compound; system; method; remark; ω_max of the defect (harmonic, host fixed) [cm^-1]; Bader charge on that F atom [e]
F occupying the oxygen site in a-InGaZnO₄ cooled from the melt at 3 K/ps; fluoride-type F with nearest neighbors Ga and Zn at 1.86 and 2.08 Å, defect in the +1 state; r2SCAN meta-GGA; a learned potential made the glass; 442; -0.78
F on O's site in amorphous In-Ga-Zn oxide (In:Ga:Zn = 4:2:3); charge +1, as a fluoride ion, with F bonded to Ga at 1.87 Å, Zn at 2.16 Å, In at 2.29 Å; r2SCAN meta-GGA; a learned potential made the glass; 450; -0.79
F at an interstitial site in amorphous In-Ga-Zn oxide (In:Ga:Zn = 1:1:2 at. ratio); charge -1, as a fluoride ion, with F bonded to Zn at 1.98 Å, Zn at 2.04 Å, In at 2.46 Å; r2SCAN meta-GGA; a learned potential made the glass; 422; -0.81